Formula; System; Functional; Remark; Shortest bond length P-O [Å]; Longest bond length P-O [Å]; Bond length P-C [Å]; Height above the adsorbate-free surface's top heavy atom [Å]
α-cristobalite SiO2(101) with 2.4 OSiMe3 and 2.4 OH per nm²; "P atom (in a molecule with no bond to the surface; bonded to 3 O and C) of intact adsorbed BuPO3H2, coverage 0.61 per nm²"; r2SCAN+rVV10; one of several forms of this termination; 1.49; 1.58; 1.79; -0.9